DFT results

orthorhombic Pd3Cu3In2 in Pmmm, no. 47 / r²SCAN / volume-normalised absorption cross-section of a small spherical particle in water over 400–700 nm 22 μm²/μm³ / volume-normalised absorption cross-section of a small spherical particle in water over 700–1350 nm 4.3 μm²/μm³
monoclinic Rb3LaBr6 in P21/c, no. 14 / r2SCAN+rVV10 / electron DOS effective mass 36 m0 / N_c at 300 K 5.5e+21 per cm³ / energy distance from the lowest conduction band to the next 0.00 eV / effective hole mass 11 m0 / hole DOS mass m_dh 15 m0 / effective valence band density of states (300 K) 1.4e+21 per cm³
Ba2LaCr2TaO8 in P4/mmm / r2SCAN+U / electron DOS effective mass 1.1 m0 / N_c at 300 K 2.8e+19 per cm³ / energy separation to the next conduction band of the same spin 1.69 eV / effective hole mass 1.9 m0 / hole DOS mass m_dh 4.1 m0 / effective valence band density of states (300 K) 2.1e+20 per cm³
orthorhombic Y2AgIn2 in Amm2, no. 38 / r²SCAN / volume-normalised absorption cross-section of a small spherical particle in water over 400–700 nm 16 μm²/μm³ / volume-normalised absorption cross-section of a small spherical particle in water over 700–1350 nm 7.5 μm²/μm³
monoclinic V4Ni2Rh3 in C2/m, no. 12 / r²SCAN / zz component of the Ni electric-field-gradient tensor in its principal axis system 1.85 ×10²¹ V/m² / (V_xx − V_yy)/V_zz at the Ni site 0.17 / absolute value of eQV_zz/h at the nickel nucleus 7.25 MHz / Ni NQR frequency ν_NQR (highest line) 3.64 MHz
hexagonal Zr2FeAl3 in P63/mmc, no. 194 / r²SCAN / closest Fe–Al contact distance 2.61 angstrom / closest Zr–Al contact distance 3.03 angstrom
Cs3Sb in P63/mmc / r2SCAN+rVV10 shifted to the HSE06 gap / refractive index extrapolated to infinite wavelength 2.60 / clamped-ion dielectric permittivity ε(∞) 6.77 / real part of the complex refractive index at 589 nm 2.72 / long-wavelength birefringence 0.041 / Δn at 589 nm 0.545 / threshold energy for direct absorption of 1 per micrometer 0.93 eV; vs measured: Cs3Sb (phase not stated): refractive index = 2.96 (at 532 nm)
tetragonal Sc5In2Bi in I4/mcm, no. 140 / r²SCAN / absolute value of eQV_zz/h at the bismuth nucleus 266 MHz / Bi NQR frequency ν_NQR (highest line) 44.4 MHz